First-principles data

Sc6MgZnO2 (Fm-3m) | DFT (PBEsol) | polycrystalline longitudinal elastic wave velocity v_l: 7.156 km/s | transverse sound velocity v_t of the polycrystalline aggregate: 4.372 km/s | θ_D from elastic constants: 561.6 K
RuRh2Pt (I4/mmm), (100) facet, film thickness 7.6 Å | r2SCAN+SOC | electron work function: 5.20 eV